Computed values

the gas-phase dissociative ionization e⁻ + SiMe2(OEt)2 → SiMe(OEt)2⁺ + CH3 + 2 e⁻ / CCSD(T)//ωB97X-D3(BJ) (remark: not checked against measurements) / thermochemical threshold at 0 K 9.83 eV